Computed values

According to PBEsol on r2SCAN+rVV10 geometries, BaSnO<sub>3</sub> in its perovskite form (stress-free, space group Pm-3m, pseudocubic axes a ≤ b ≤ c) (remark: not checked against measurements) has an a-axis Born effective charge averaged over the Ba atoms of 2.77 e, a mean Born charge of barium in the b direction of 2.77 e, a Born effective charge along c averaged over all Ba ions of 2.77 e, an a-axis Born effective charge averaged over the Sn atoms of 4.44 e, a mean Born charge of tin in the b direction of 4.44 e and a Born effective charge along c averaged over all Sn ions of 4.44 e. At the PBEsol on r2SCAN+rVV10 geometries level, perovskite SrTiO3 with 1 Ba for Sr in 4 formula units ((110) film at 0% biaxial strain, space group Pm, pseudocubic axes a ≤ b) (remark: not checked against measurements; for one orientation of the dopants) shows an a-axis Born effective charge averaged over the Ba atoms of 2.76 e, a mean Born charge of barium in the b direction of 2.76 e, a Born effective charge along c averaged over all Ba ions of 2.74 e, an a-axis Born effective charge averaged over the Sr atoms of 2.57 e, a mean Born charge of strontium in the b direction of 2.57 e and a Born effective charge along c averaged over all Sr ions of 2.57 e. At the PBEsol on r2SCAN+rVV10 geometries level, BaZrO<sub>3</sub> in its perovskite form ((110) film at +2% biaxial strain, space group Ibam, pseudocubic axes a ≤ b) (remark: not checked against measurements) shows an a-axis Born effective charge averaged over the Ba atoms of 2.73 e, a mean Born charge of barium in the b direction of 2.73 e, a Born effective charge along c averaged over all Ba ions of 2.74 e, an a-axis Born effective charge averaged over the Zr atoms of 6.17 e, a mean Born charge of zirconium in the b direction of 6.17 e and a Born effective charge along c averaged over all Zr ions of 5.99 e.